Computed values

A H–Li defect pair (H_i–Li_Ga) in beta-Ga2O3 (in its lowest form at each charge) was studied in HSE06 (remark: the supercell may bias an open shell's anisotropy; not checked against measurements), where its linear strain dependence of the formation energy under in-plane biaxial tension on (001), defect charge +1, Fermi level pinned at the valence band edge equals -157 meV/% and its strain derivative of the defect formation energy under uniaxial tension along [100], charge state +1, Fermi level at the VBM equals -103 meV/%. Within CCSD(T)//ωB97X-D3(BJ), the dissociation of ICl2 into ICl and Cl in the gas phase (remark: not checked against measurements) is found to have a bond cleavage energy at 0 K of 0.78 eV. gaseous AlMe(Me-amd) (name: (N,N'-dimethylacetamidinato)(methyl)aluminium) was studied in ωB97M-V without VV10//ωB97X-D3(BJ), where its μ equals 4.05 D. The initial uptake of HfI4 with no inhibitor on bare Mo(110) versus amorphous SiO2 with 4.1 OH per nm² (precursor at 10 Pa) was studied in transition-state theory on rev-vdW-DF2//r²SCAN+rVV10 (no better than guessing on published processes) (remark: this method missed its lab check on sticking probabilities; first steps on ideal surfaces, not a film's selectivity; one patch of a glass that a learned potential made; the reference surface relaxed to a lower form; the slab has a lower form; this approach missed its lab check on selectivity; uptake on Mo(110) may be too high), where its lg of the substrate-to-substrate uptake rate ratio, Mo(110) divided by SiO2, T = 150 °C equals 0.0, its lg of the substrate-to-substrate uptake rate ratio, Mo(110) divided by SiO2, T = 250 °C equals 0.0 and its lg of the substrate-to-substrate uptake rate ratio, Mo(110) divided by SiO2, T = 350 °C equals 0.2. Within LAK on r²SCAN geometries, an O atom (bonded to 2 In and 2 Zn; 2.98 Å from the defect) at an O vacancy holding two H (charge 0; as two H on metals; the missing O was bonded to 2 In, 1 Ga and 1 Zn; nearest metals Zn at 2.0 Å, Ga at 2.4 Å, In at 2.5 Å, In at 2.5 Å and Ga at 3.3 Å) in low-density amorphous InGaZnO4 (4.75 g/cm³) (remark: such values missed their lab check; a learned potential made the glass) is found to have a ¹⁷O NMR quadrupolar coupling parameter C_Q of 2.81 MHz. The reaction O-H* + CoCp2 → O-Co(C5H5)* + CpH (first ligand exchange) on α-cristobalite SiO2(101) surface with a single-silanol density of 4.9 nm⁻² (1.63 nm² cell) was studied in HSE06-D3(BJ)//r²SCAN+rVV10 (remark: not checked against measurements), where its adsorption energy before reaction (negative if bound) equals -0.77 eV and its pre-desorption reaction energy, from separated reactants to adsorbed products equals -0.27 eV. the gas-phase reaction ReI → Re + I was studied in a collision-limit estimate on ωB97M-V//PBE0-D3(BJ) (remark: not checked against measurements; a ground state's spin is unsure), where its upper limit of log10 k∞ (k∞ in s⁻¹) at 200 °C equals -4.2, its upper limit of log10 k∞ (k∞ in s⁻¹) at 300 °C equals -1.1 and its upper limit of log10 k∞ (k∞ in s⁻¹) at 400 °C equals 1.1. Within PBE0-D3(BJ), gaseous [In(OtBu)]2 is found to have a shortest In-O bond in the coordination sphere of the central atom of 2.228 Å, a longest In–O distance from central atom to ligand of 2.248 Å, a q_IAO of the central In of 0.43 e, a QTAIM charge on the central In of 0.72 e and a M–M distance, where M is the central atom of 3.593 Å.